CuTi$_{5}$Sb$_{3}$ (P6$_{3}$/mcm), (10$\bar{1}$1) surface, a half-occupied layer of Ti$_{2}$Cu termination above Sb | r²SCAN | tensile surface stress averaged over directions 1.6 N/m
hcp Al (P6$_{3}$/mmc), (10$\bar{1}$0) surface, Al termination above Al | r²SCAN | tensile surface stress averaged over directions 1.5 N/m
NbS$_{4}$ (C2/c), (010) surface, S termination above 2 S | r2SCAN+rVV10 | tensile surface stress averaged over directions 0.1 N/m
In$_{2}$PdYb (Cmcm), (001) surface, In termination above YbPd | r²SCAN | tensile surface stress averaged over directions 1.2 N/m